Simulation summary

- trigonal magnesium zinc sulfide MgZn₂S₃ (space group P3m1, no. 156): DFT-PBEsol mean atomic volume 20.3 Å^3/atom